Calculations on PbSrS2 (P4/mmm, no. 123) with DFT-LDA yield a volume of 25.7 Å³ per atom. Calculations on AlRu2YSi (I4mm, no. 107) with r2SCAN meta-GGA (remark: doubtful) yield a resistivity at 300 K of 34.9 μΩ cm. Calculations on Ta2Mg2O7 (Fd-3m, no. 227) with DFT (PBEsol) yield a formation energy of -2.73 eV per atom. With DFT (PBEsol), we obtain for AgBiOTe (P4/nmm) (+1.5% shear strain between [001] and [110]) a lowest optical phonon at the zone centre (negative if imaginary) of 41.38 cm⁻¹.